Ca(OH)2·H2O [Pm], species: H2O, start: crystal | r2SCAN+rVV10 (remark: the crystal is unstable) | decomposition energy per H2O released: 0.51 eV per molecule
BaS·2H2O [P4mm], species: H2O | r2SCAN+rVV10 | decomposition energy per H2O released: 0.79 eV per molecule | weight fraction released as H2O in the first step: 17.5 %